formula & case & method & remark & result \\
\hline
oxygen vacancy with incorporated fluorine near the interface between amorphous SiO2 and the amorphous InGaZnO4 beneath it & distance from interface 2 into the amorphous SiO2: 0.1 Å & r²SCAN & one site in one model; one charge is only metastable; the glass itself may hold the carrier; the same calculation in HSE06 missed its lab check & (+1/0) charge transition level above the VBM of amorphous InGaZnO4 2.36 eV; (+1/-1) charge transition level above the VBM of amorphous InGaZnO4 1.93 eV \\
N on O's site with added H near the interface of amorphous Al2O3 on amorphous InGaZnO4 & 6.5 Å into the amorphous InGaZnO4 from interface 1 & HISS & one site in one model; the glass itself may hold the carrier; the passivant doesn't stay bonded at the defect; includes a wider rearrangement of the stack; an unsure charge correction; its depth differs with its charge; the same calculation in HSE06 missed its lab check & (+6/+3) charge transition level above the VBM of amorphous InGaZnO4 2.57 eV \\
near-interface Ga_Hf in an a-HfO2/a-InGaZnO4 stack & within a-HfO2, 2.0 Å beyond interface 2, first shell of 6 O & HISS & one site in one model; involves a charge at which the stack's own anions bond to each other; not converged with the cell's size; the same calculation in HSE06 missed its lab check & (+1/-1) charge transition level above the VBM of amorphous InGaZnO4 2.08 eV \\